First-principles data

Ge with 50% Si, doped with 10^19.6 cm⁻³ Ga, grown at 900 °C; HSE (25% exact exchange in Si, 33% in Ge) defect energies with mass action (remark: in holes, at the solubility limit); doping limit in cm⁻³ (log10): 20.28
MoS2 with 25% WS2, doped with 10^18.5 cm⁻³ Ta, grown at 1100 °C with anion share 0.6 and 10^−4 bar of hydrogen, annealed at 675 °C; our DFT code (r2SCAN) (remark: hydrogen from H2 or its compound with the anion, whichever gives it the lower chemical potential; in holes, at the solubility limit); doping limit in cm⁻³ (log10): 20.86
SiGe:Ga (35% Ge, N_Ga = 10^20 cm⁻³, T_growth = 400 °C); our DFT code (r2SCAN) (remark: in holes, at the solubility limit); doping limit in cm⁻³ (log10): 19.60
GaSe (dopant: Zn, doping density: 10^17.9/cm³, growth: 900 °C at anion share 1); our DFT code (r2SCAN) (remark: in holes, at the solubility limit); doping limit in cm⁻³ (log10): 17.64
Zn-doped (10^19 cm⁻³) AlSb alloyed with 7% AlAs and grown at 900 °C with an anion share of 0.7; HSE (33% exact exchange) defect energies in mass action (remark: in holes, at the solubility limit); doping limit in cm⁻³ (log10): 20.23
as-grown Si:B (B concentration 10^20.4 cm⁻³, growth at 400 °C); VASP (PBEsol with hybrid band edges) (remark: in holes, at the solubility limit); doping limit in cm⁻³ (log10): 17.23
SnSe with 40% SnS, doped with 10^18.6 cm⁻³ Li, grown at 700 °C with anion share 0.9; VASP (PBEsol with hybrid band edges) (remark: in holes, at the solubility limit); doping limit in cm⁻³ (log10): 20.23
SnSe (dopant: Na, doping density: 10^19.63/cm³, growth: 700 °C at anion share 1); our DFT code (r2SCAN) (remark: in holes, at the solubility limit); doping limit in cm⁻³ (log10): 20.68
WS2, doped with 10^20.4 cm⁻³ Nb, grown at 1000 °C with anion share 1; VASP (PBEsol with hybrid band edges) (remark: in holes, at the solubility limit); doping limit in cm⁻³ (log10): 19.88
GaAs–GaP alloy (50% GaP) doped with Mg to 10^18.9 cm⁻³, grown at 1000 °C, anion share 0.8 and a hydrogen partial pressure of 10^−2 bar, with a post-growth anneal at 500 °C; VASP (PBEsol) (remark: in holes, at the solubility limit); doping limit in cm⁻³ (log10): 19.71
850 °C-grown cubic BN (anion share 1) Be-doped to 10^18.5 cm⁻³; our DFT code (r2SCAN) (remark: in holes, at the solubility limit); doping limit in cm⁻³ (log10): 17.01
10^20.2 cm⁻³ Be-doped CuGaSe₂ from growth at 950 °C, Cu share 0.4 and anion share 0; our DFT code (r2SCAN) (remark: in holes, at the solubility limit); doping limit in cm⁻³ (log10): 20.44
Ge with 30% Si, doped with 10^19.5 cm⁻³ Ga, grown at 900 °C; HSE (25% exact exchange in Si, 33% in Ge) defect energies with mass action (remark: in holes, at the solubility limit); doping limit in cm⁻³ (log10): 20.51
GaAs, doped with 10^16.87 cm⁻³ Mg, grown at 930 °C with anion share 0 and 10^−2 bar of hydrogen, annealed at 500 °C; HSE (33% exact exchange) defect energies in mass action (remark: in holes, at the solubility limit); doping limit in cm⁻³ (log10): 18.73
GaSb (dopant: Zn, doping density: 10^20.4/cm³, growth: 700 °C at anion share 1); VASP (PBEsol with hybrid band edges) (remark: in holes, at the solubility limit); doping limit in cm⁻³ (log10): 20.49
BP (dopant: Be, doping density: 10^19/cm³, growth: 1100 °C at anion share 0.35); VASP (PBEsol with hybrid band edges) (remark: in holes, at the solubility limit); doping limit in cm⁻³ (log10): 18.87
MoS2 with 50% WS2, doped with 10^20.63 cm⁻³ Nb, grown at 900 °C with anion share 0.85 and 10^−3.5 bar of hydrogen, annealed at 425 °C; our DFT code (r2SCAN) (remark: hydrogen from H2 or its compound with the anion, whichever gives it the lower chemical potential; in holes, at the solubility limit); doping limit in cm⁻³ (log10): 20.76
crystal of GaAs with zinc doping of 10^18.3 per cm³, thermally annealed at 475 °C following 950 °C growth at anion share 0.6 under hydrogen at 10^−1 bar; VASP (PBEsol with hybrid band edges) (remark: in holes, at the solubility limit); doping limit in cm⁻³ (log10): 20.20
SnS (dopant: Na, doping density: 10^17.5/cm³, growth: 700 °C at anion share 1); our DFT code (r2SCAN) (remark: in holes, at the solubility limit); doping limit in cm⁻³ (log10): 20.74
as-grown Ge:Ga (Ga concentration 10^20.27 cm⁻³, growth at 800 °C); VASP (PBEsol with hybrid band edges) (remark: in holes, at the solubility limit); doping limit in cm⁻³ (log10): 20.58
4H-SiC:Al ([Al] = 10^18.3 cm⁻³, growth temperature 1700 °C, anion share 1); our DFT code (r2SCAN) (remark: in holes, at the solubility limit); doping limit in cm⁻³ (log10): 19.73
GaAs with 50% GaSb, doped with 10^19.65 cm⁻³ Be, grown at 700 °C with anion share 0.5; our DFT code (r2SCAN) (remark: in holes, at the solubility limit); doping limit in cm⁻³ (log10): 20.46
cadmium-doped AlAs (10^19 cm⁻³) codoped with tellurium (10^18.7 cm⁻³) and grown at T = 900 °C with anion share 0.85; VASP (PBEsol with hybrid band edges) (remark: in holes, at the solubility limit); doping limit in cm⁻³ (log10): 17.49
Ga- and Sn-doped GeSi (35% Si, [Ga] = 10^20.12 cm⁻³, [Sn] = 10^20 cm⁻³) grown at 750 °C; HSE (25% exact exchange in Si, 33% in Ge) defect energies in mass action (remark: in holes, at the solubility limit); doping limit in cm⁻³ (log10): 20.27
Zn-doped (10^15 cm⁻³) InSe alloyed with 20% GaSe and grown at 325 °C with an anion share of 0.6; VASP (PBEsol with hybrid band edges) (remark: in holes, at the solubility limit); doping limit in cm⁻³ (log10): 13.64
SnO (dopant: Tl, doping density: 10^17.5/cm³, growth: 400 °C at anion share 1); HSE (33% exact exchange) defect energies in mass action (remark: in holes, at the solubility limit); doping limit in cm⁻³ (log10): 18.31
BAs, doped with 10^19.7 cm⁻³ Be, grown at 850 °C with anion share 0.6; HSE (25% exact exchange, 33% in cubic BN) defect energies in mass action (remark: in holes, at the solubility limit); doping limit in cm⁻³ (log10): 18.87
GaAs–AlAs alloy (35% AlAs) doped with Zn to 10^18.4 cm⁻³, grown at 800 °C, anion share 0.6 and a hydrogen partial pressure of 10^−1 bar, with a post-growth anneal at 400 °C; HSE (33% exact exchange) defect energies in mass action (remark: in holes, at the solubility limit); doping limit in cm⁻³ (log10): 19.67
ZnTe, doped with 10^17 cm⁻³ As, grown at 1000 °C with anion share 0.66; our DFT code (r2SCAN) (remark: in holes, at the solubility limit); doping limit in cm⁻³ (log10): 20.04
ZnTe–CdTe alloy (10% CdTe) doped with P to 10^20 cm⁻³, grown at 950 °C, anion share 0.4 and a hydrogen partial pressure of 10^−1 bar, with a post-growth anneal at 400 °C; VASP (PBEsol) (remark: in holes, at the solubility limit); doping limit in cm⁻³ (log10): 20.10
GaP–GaAs alloy (40% GaAs) doped with Be to 10^19.24 cm⁻³, grown at 1000 °C, anion share 0.65 and a hydrogen partial pressure of 10^−2 bar, with a post-growth anneal at 500 °C; HSE (33% exact exchange) defect energies in mass action (remark: in holes, at the solubility limit); doping limit in cm⁻³ (log10): 19.52
B-doped diamond (C) with a dopant concentration of 10^17.5 cm⁻³, annealed at 600 °C after growth at 800 °C and a hydrogen pressure of 10^−1 bar; our DFT code (r2SCAN) (remark: hydrogen from H2 or its compound with the anion, whichever gives it the lower chemical potential; in holes, at the solubility limit); doping limit in cm⁻³ (log10): 17.08